Sr4Cu3AgZn2 (Cm) by PBEsol → mean distance from Cu to its 3 nearest neighbours 2.523 Å, mean distance from Ag to its 3 nearest neighbours 2.751 Å
monoclinic AgCuNb₂O₆ (P2₁, no. 4) by r2SCAN → mean distance from Cu to its 3 nearest neighbours 2.049 Å, mean distance from Ag to its 3 nearest neighbours 2.279 Å